Crystal & Space group & Case & Functional & Result \\
\hline
MAX-phase Ti$_{2}$CGe & - & point defect Al$_{\mathrm{Ge}}$, 25% Al & LAK & density of states within about 0.4 eV of the Fermi level 0.372 states/eV per atom \\
Ti2CoCuSb2 & R3m & (11-20) surface, 4.2 Å film & PBEsol & surface energy 1.3 J/m2 \\